Simulation summary

PET-MAD-S 1.6 (machine-learned potential) gives GaLiSi in P63/mmc, No. 194 an incompressibility of 45 GPa.
MACE-MPA-0 (machine-learned potential) gives manganese aluminium boride MAB phase (under biaxial strain of +2% in the (001) plane) a wavenumber of the lowest-lying optical phonon at the Brillouin zone centre (negative if imaginary) of 181.2 1/cm.
optB88-vdW predicts that HfBaP2 in C2/m, No. 12 has a cell volume per atom of 24.7 Å3/atom.
MACE-MPA-0+D3(BJ) (machine-learned potential) gives Sr4AsBiO in I4mm, No. 107 a cell volume per atom of 29.1 Å3/atom.
HSE06 gives RuIrW2 in Cmmm, No. 65 (remark: doubtful) a ⟨vF⟩ of 6.624 10⁵ m/s.
HSE06 gives Mg2NbPd3 in P4/mmm (+1% biaxial strain in the (100) plane) an electronic DOS in a window of about ±0.2 eV centered on the Fermi energy of 0.355 states/eV per atom, a strain energy Es of 1.680 meV atom⁻¹ and an average in-plane stress (tensile positive) of 1.842 GPa.
r2SCAN gives discandium trisulfide in R-3, No. 148 (P = 0.5 GPa) a volumetric strain of -0.739 %.
r2SCAN predicts that In2LiSbTe2 in I-4m2, No. 119 (under biaxial strain of -1.5% in the (110) plane) has a strain energy Es of 1.912 meV atom⁻¹ and an average in-plane stress (tensile positive) of -0.616 GPa.
HSE06 gives indium monochloride in Cmcm, No. 63 a calculated smallest valence-to-conduction band gap at the same k-point of 1.857 eV.
r2SCAN predicts that PdIn in Pm-3m has an electron-phonon resistivity at 300 K of 10.3 μΩ cm.
PET-OMAD-S (machine-learned potential) predicts that Nb2Ta2Hf in C2/m, No. 12 has a wavenumber of the lowest-lying optical phonon at the Brillouin zone centre (negative if imaginary) of 67.03 1/cm.
PBEsol predicts that Be2SnSiP4 in I-4 has a me* of 0.32 mₑ.
PBEsol predicts that HgMgAg2F6 in R-3, No. 148 has a formation energy per atom of -1.79 eV/atom.
LDA predicts that PbLu2I2 in R-3m, No. 166 (under biaxial strain of -0.75% in the (0001) plane) has an electronic DOS in a window of about ±0.2 eV centered on the Fermi energy of 0.177 states/eV per atom.
PBEsol gives full-Heusler AlFe2Ta (under biaxial strain of +2.4% in the (110) plane) a wavenumber of the lowest-lying optical phonon at the Brillouin zone centre (negative if imaginary) of 195.2 1/cm.
PET-MAD-S 1.6 (machine-learned potential) gives TiSi4C5 in P3m1, No. 156 (remark: without LO-TO splitting) an ω_max(Γ) of 900 1/cm.